Simulation summary

We ran r2SCAN+U on La3PuO6 [R-3, #148] and found that its 5f-projected electron count per Pu site in the occupied bands is 5.2, its occupied Pu 5f band centre relative to the VBM is -0.90 eV, its 2p-projected electron count per O site in the occupied bands is 4.8 and its occupied O 2p band centre relative to the VBM is -4.19 eV.
We ran r2SCAN meta-GGA on Ba2Ir3 [Cmce, #64] and found that its formation energy from the elements is -0.3 eV per atom.